Calculated properties

[PBEsol] clean Mo(110), band of the antisymmetric deformation of CH3 bonded to Si (2 modes per cell) at the reacting site after the step SiHMe3 → SiMe3* + H*, A_cell = 1.1 nm² (remark: not checked against measurements; the product may have lower forms): infrared intensity I_⊥ (per cell, field perpendicular to the surface plane) = 0.6 km/mol
[PBEsol at r²SCAN's lattice] zinc-blende GaSb (space group F-43m), Si on Sb's site next to a vacancy of Sb, charge 0, C1 symmetry, local vibrational mode: the highest of 3: ω_harm (64-site cell, 1 k-point) = 366 cm-1
[RPBE ΔSCF on r²SCAN+rVV10 geometries] bare Al(111), C atom (in C4H10Ga; bonded to 3 H and C; one of 2 alike) of reacted GaEt3 (split into C4H10Ga (on Al) and C2H5 (on Al)), coverage 0.91 per nm² (remark: not checked against measurements; other products may be lower): C 1s core-level shift vs. C bonded to 3 H and C in gaseous TEGa (adsorbate-free surface work function added) = -1.55 eV
[r²SCAN+rVV10] La2Hf2O7 in non-crystalline form, reaction La-O + H2O → La-OH + H-O of one molecule with one La-O bond, bond length 2.5 Å, site chosen for a low product, attacked atom La (7 O), leaving atom O (2 Hf, 1 La, at 105° and 108° to the bond) (remark: a learned potential made the glass; other bonds change too; the attacked bond doesn't fully break; the energy may include a settling of the glass): ZPE(TS) − ZPE(free gas) − ZPE(empty glass) = 0.00 eV, reaction-energy zero-point correction ΔZPE (free gas and pristine glass as reference) = 0.11 eV
[r²SCAN ΔSCF] amorphous Ga-Zn-O with Ga:Zn = 5:1, O atom (of a hydroxyl; neighbours Ga at 2.03 Å (which has 5 O), Zn at 2.09 Å (5 O), Ga at 2.10 Å (4 O); H at 1.009 Å; 1.01 Å from the defect) at interstitial H (charge -1; as a hydroxyl; nearest metals Ga at 2.3 Å, Ga at 2.4 Å, Ga at 2.4 Å, Zn at 2.7 Å and Ga at 3.1 Å) (remark: a learned potential made the glass; metals trap two of the electrons; includes a lasting rearrangement of the glass; without the cell's charged background, about 0.2 eV higher per unit of positive charge): O 1s XPS binding energy shift vs. the mean over O atoms in the defect-free film = 0.78 eV
[HSE06] an adatom of Co on free-standing monolayer 1T-HfS2 (remark: may be a broken-symmetry spin state; such sites, shapes and spins missed their lab check): overall spin moment when the charge is -1 = 0.0 μB
[r²SCAN+rVV10] clean GaP(001)-2×4 with mixed dimers, reaction Sb(CH3)3(g) → Sb(CH3)2* + CH3* (dissociative adsorption; Sb(CH3)2 goes to the P atom and CH3 to the Ga atom) at the two atoms of one dimer (bare Ga and bare P), 2.36 nm² cell (remark: its k-points omit Γ, so the gap may be too wide): calculated initial band gap E_g of the thin slab with its surface states = 1.48 eV, calculated thin-slab band gap including surface states at the transition state = 0.83 eV, calculated thin-slab band gap including surface states with the products adsorbed = 1.46 eV
[r²SCAN+rVV10] bare monoclinic ZrO2(-111), surface Zr atom (bonded to 5 O, and to Cl of the adsorbate; 0.8 Å below the adsorbate-free surface's top heavy atom) beside the adsorbed product of the step TiCl3* → TiCl2* + Cl* (earlier: TiCl4 dissociates at its bond to Cl), coverage 0.75 per nm² (remark: the product may have lower forms): length of the shortest zirconium–oxygen bond = 1.92 Å, maximum Zr–O bond length = 2.31 Å, substrate–adsorbate bond distance d(Zr–Cl) = 3.01 Å
[HSE06] rutile GeO2 (space group P42/mnm), Fe on Ge's site, charge 0, spin 1, about D2h symmetry, nucleus: Ge with 6 O at 1.87 to 1.91 Å, 2.86 Å from the atom with the most spin, mean of 2 alike (remark: the isotropic part lacks core polarization): ⁷³Ge principal hyperfine coupling constant of smallest magnitude = 1.01 MHz, germanium-73 hyperfine tensor eigenvalue with the middle absolute value = 1.28 MHz, principal component of A(⁷³Ge) with the largest absolute value = 1.40 MHz
[RPBE//r²SCAN+rVV10] amorphous ZrF4 (a-ZrF4), reaction Zr* + 4 F* + 3 Si(CH3)3(OCH3)(g) → Zr vacancy + ZrF(OCH3)3(g) + 3 SiF(CH3)3(g) at a top Zr atom (originally bonded to 6 F), A = 1.39 nm² per surface cell (remark: r2SCAN+rVV10 missed its lab check on which materials etch; one site of one small amorphous model): overall reaction energy, normalised to the number of atoms removed = 0.98 eV
[optB88-vdW//rev-vdW-DF2] the reaction HCl* → Cl* + H* on Si-terminated PtSi(011) (axes b < a < c) precovered with 6.3 Cl per nm², 1.58 nm² cell (remark: the same calculation in rev-vdW-DF2 missed its lab check on clean surfaces' barriers; the surface itself rearranges): activation barrier relative to the adsorbed reactant = 0.71 eV, transition-state energy referenced to the vapor-phase reactant = 0.50 eV, TS energy shift, covered minus clean surface, gas-referenced = 0.61 eV
[LAK on r²SCAN geometries] a-In–Ga–Zn–O with cation ratio In:Ga:Zn = 4:2:3, H atom (neighbours In at 2.08 Å (which has 4 O), In at 2.13 Å (5 O), In at 2.15 Å (5 O); nearest O at 2.58 and 2.73 Å) at an O vacancy holding one H (charge 0; as H on metal; the missing O was bonded to 3 In; nearest metals In at 2.0 Å, In at 2.0 Å, In at 2.3 Å, Zn at 2.8 Å and Zn at 3.0 Å) (remark: not checked against measurements; a learned potential made the glass; it may ionize in a larger cell; this form is never the stable one in HSE06): ¹H isotropic hyperfine coupling constant = 130 MHz, principal hyperfine parameter A_ii of ¹H (smallest in magnitude) = 126 MHz, middle eigenvalue of the ¹H hyperfine matrix (ordered by magnitude) = 127 MHz, ¹H A-tensor principal value (largest by absolute value) = 137 MHz
[r2SCAN] amorphous Ga-Zn-O with Ga:Zn = 1:1, Zn atom (neighbours O at 1.91, 2.01 and 2.06 Å; H at 1.64 Å; nearest metal Zn at 2.87 Å; 1.64 Å from the defect) at an O vacancy holding one H (charge -1; as H on metal; the missing O was bonded to 2 Ga and 1 Zn; nearest metals Ga at 1.4 Å, Ga at 2.0 Å, Zn at 2.0 Å, Ga at 3.3 Å and Ga at 3.5 Å) (remark: not checked against measurements; a learned potential made the glass; metals trap two of the electrons; includes a lasting rearrangement of the glass; without the cell's charged background, about 0.2 eV higher per unit of positive charge; with the core hole its sign may differ): Zn 1s XPS binding energy shift (initial-state approximation) referenced to the mean of all Zn sites in the defect-free film = 0.59 eV, initial-state Zn 1s core-level shift (CLS) from the same atom's binding energy in the pristine structure = 0.56 eV
[DD-r²SCAN] bixbyite yttrium(III) oxide, Zn atom occupying an Y lattice site (Zn_Y), Y site surrounded by 6 O atoms averaging 2.28 Å away, m_tot(q = -2) = 1 μB, m_tot(q = -3) = 0 μB (remark: it has rearranged away from the named sites; one charge is never the lowest (negative U)): (2-/3-) defect level above the top of the valence band = 6.00 eV, (2-/3-) defect level below the bottom of the conduction band = 0.82 eV
[HISS] normal Si–N bond near the interface of Si3N4 with the polar faces of Al0.25Ga0.75N, 1.1 Å into the amorphous Si3N4 from interface 2, the N face, (000-1), of Al0.25Ga0.75N against Si3N4, total charge 0, reaction: Si-N + H2O → Si-OH + H-N (remark: one path at one site in one model; the bonds that change differ from those named; an end point may not be fully relaxed; may include a change elsewhere in the stack; the path dips below its end; not checked against measurements): reaction energy (negative = exothermic) = -0.46 eV
[r²SCAN+rVV10] SiH(NMe2)3 adsorbed on GaN(0001), with OH on three in four of the top Ga atoms and H2O on the rest, undissociated, 0.95 molecules/nm² (remark: not checked against measurements; the slab has an unscreened polarization field; the surface is metastable, as it has a lower form): adsorption energy, defined as E(adsorbate/surface) − E(surface) − E(free adsorbate) = -0.69 eV
[ωB97M-V//ωB97X-D3(BJ)] gaseous RhCp(CO)(NCMe), name: (acetonitrile)(carbonyl)(cyclopentadienyl)rhodium (remark: not checked against measurements; the ion may have a lower form): EA_ad (rearranged anion structure) = 0.54 eV
[LDA] perovskite SrHfO3 with 2 Sn for Hf in 8 formula units, one quasi-random cell, stress-free, space group P21/m, pseudocubic axes a ≤ b ≤ c, single domain at 0 K and fixed strain (remark: the same calculation in r2SCAN+rVV10 missed its lab check): smallest eigenvalue of the static dielectric tensor = 21.5, middle eigenvalue of the static dielectric tensor = 24.3, static dielectric constant κ along the highest-permittivity principal axis = 25.5
[r²SCAN+rVV10 with HSE06 band edges + a hydrogenic model with r²SCAN's band mass] rhombohedral bismuth triselenide, Hf atom occupying a Bi lattice site (Hf_Bi), at the chemical-potential limit giving the lowest formation energy, Δμ(Hf) = -3.17 eV, Δμ(Bi) = 0 eV (elemental references) (remark: not checked against measurements): E_f(q = 0, E_F = E_VBM) = 0.52 eV
[r2SCAN] a-In–Ga–Zn–O with cation ratio In:Ga:Zn = 1:3:2, O atom (bonded to 3 Ga; 2.86 Å from the defect) at an O vacancy (charge +2; the missing O was bonded to 3 Ga; nearest metals Ga at 1.9 Å, Ga at 2.1 Å, Ga at 2.4 Å, Ga at 3.3 Å and Ga at 3.3 Å) (remark: not checked against measurements; a learned potential made the glass; includes a lasting rearrangement of the glass; without the cell's charged background, about 0.2 eV higher per unit of positive charge; with the core hole its sign may differ): O 1s XPS binding energy shift (initial-state approximation) referenced to the mean of all O sites in the defect-free film = 0.53 eV, initial-state O 1s core-level shift (CLS) from the same atom's binding energy in the pristine structure = -0.20 eV
[r²SCAN+rVV10] a free-standing (101) film of 6 cation layers cut from tetragonal (P42/nmc) ZrO2, indexed on a 3.6 × 3.6 × 5.2 Å cell, with 2 H2O taken up on each face, doped with 2 Gd for Zr and 1 O vacancy per 45 Å² cell, dopants in the second cation layer (remark: this method missed its lab check; includes a lasting rearrangement of the host): segregation energy E_seg relative to the centre of the film (negative if favourable) = -0.274 eV per Gd
[LAK on r²SCAN geometries] a-In–Ga–Zn–O with cation ratio In:Ga:Zn = 3:2:1, In atom (bonded to 6 O at 2.12 to 2.31 Å), melt-quench model no. 5, without defects (remark: such values missed their lab check, which had only other elements; a learned potential made the glass): C_Q(¹¹⁵In) = -152 MHz
[HISS + transition-state theory with a kT/h prefactor] vacant O site near the interface of orthorhombic-phase HfO2(100) on amorphous SiO2, 5.0 Å into the amorphous SiO2 from interface 1, total charge +1, reaction: Si-H-Si → Si-Si + H on a nearby anion (remark: one path at one site in one model; the end differs between HSE06 and r2SCAN; not checked against measurements): decadic logarithm of the ZPVE-corrected rate constant of the reverse reaction in s⁻¹ at 125 °C = 7.0, decadic logarithm of the ZPVE-corrected rate constant of the reverse reaction in s⁻¹ at 400 °C = 9.7
[r²SCAN on HSE06 geometries] wurtzite AlN (space group P63mc), C on N's site next to Ga on Al's site, charge +1, spin 1, about C1 symmetry: total net spin on aluminum atoms = 0.17 electrons, total net spin on carbon atoms = 1.16 electrons, total net spin on gallium atoms = 0.02 electrons, total net spin on nitrogen atoms = 0.65 electrons
[r²SCAN+rVV10] α-cristobalite SiO2(101) with 4.9 single silanols per nm², reaction O-W(NtBu)2(NMe2)* + H → O-W(NtBu)2(NMeCH2)* + H2 (hydrogen abstraction by a radical; following O-H* + W(NtBu)2(NMe2)2 → O-W(NtBu)2(NMe2)* + HNMe2; the grafted W is bonded to one O of the surface), 1.63 nm² cell: vacuum-referenced highest occupied level of the unreacted slab = -5.58 eV, vacuum-referenced LUMO level of the slab prior to the reaction = -1.39 eV, transition-state shift in the cell's outward dipole with respect to the surface before the reaction step = -0.24 e Å
[HSE06 on r²SCAN geometries] amorphous In-Zn-O with In:Zn = 1:3, Zn atom (bonded to 4 O; 3.62 Å from the defect) at an O vacancy with one H 3.4 Å away (charge -1; as H on metal; the missing O was bonded to 3 In and 1 Zn; the metals nearest to the vacant site are In at 1.7 Å, Zn at 2.0 Å, Zn at 2.2 Å, Zn at 2.7 Å and Zn at 3.0 Å) (remark: such values missed their lab check; a learned potential made the glass; it may ionize in a larger cell; metals trap two of the electrons, and in HSE06 such forms are almost never as stable as charge +1): ⁶⁷Zn quadrupolar coupling constant C_Q = 13.4 MHz
[optB88-vdW//rev-vdW-DF2] atomic I on acac-precovered Ru(0001) (2.5 acac/nm²), 1.59 nm² cell, acac: acetylacetonate (remark: the same calculation in rev-vdW-DF2 missed its lab check on clean surfaces): energy of adsorption (negative = exothermic) = -3.49 eV
[harmonic transition-state theory on r²SCAN+rVV10//rev-vdW-DF2] reaction CH3OH* → CH2OH* + H* on Ir(211) precovered with 1.6 hfac per nm², 1.82 nm² cell, hfac: hexafluoroacetylacetonate (remark: the same calculation in rev-vdW-DF2 missed its lab check on clean surfaces' barriers; any barrier to entering the layer is left out): log₁₀ of the reaction probability per gas-surface collision at 300 °C, without blocking by the layer = 0.0
[PBEsol on HSE06 geometries] alpha-Al2O3 (space group R-3c), C on Al's site next to La on Al's site, charge +2, spin 1/2, about C1 symmetry, nucleus: Al with 6 O at 1.84 to 1.97 Å, 3.75 Å from the atom with the most spin (remark: the isotropic part lacks core polarization): isotropic component of the aluminum-27 hyperfine interaction = 13.6 MHz, ²⁷Al anisotropic hyperfine constant b (A∥ = a + 2b) = 4.35 MHz
[BEEF-vdW on rescaled rev-vdW-DF2 geometries] atomic boron incorporated interstitially just below the Sc-terminated (010) facet of ScSi, axes c < a < b, 1.7×10¹⁴ B atoms/cm², most stable site 2.15–4.3 Å deep (remark: the same calculation in rev-vdW-DF2 missed its lab check on pure metals): energy change on absorbing one boron atom from BH3 gas, leaving 3/2 H2 in the gas phase (negative if energy is released) = 0.50 eV, E_rel with respect to B_ads = -0.26 eV
[r2SCAN] gallium dangling bond back-bonded to three arsenic atoms near the interface of Al2O3 with the (110) surface of In0.5Ga0.5As, 1.2 Å into the In0.5Ga0.5As from interface 1, the upper (110) face of In0.5Ga0.5As against Al2O3, total charge +1, reaction: Ga-H + H in a bond of the channel → bare Ga + H2 (remark: one path at one site in one model; the bonds that change differ from those named; not checked against measurements): energy of the transition state relative to the final state = 1.23 eV
[ωB97X-D3(BJ)] reactant-side complex (gas-phase ligand exchange, InH2Cl + BH3 → InH3 + BH2Cl), singlet spin state: distance between the In and Cl atoms whose bond is broken in the reaction = 2.31 Å, Mayer bond order (MBO) of the In–Cl bond cleaved during the reaction = 1.00, distance between the B and H atoms whose bond is broken in the reaction = 1.29 Å, Mayer bond order (MBO) of the B–H bond cleaved during the reaction = 0.61, In–H distance (bond formed in the reaction) = 1.95 Å, MBO(In–H) for the bond formed during the reaction = 0.34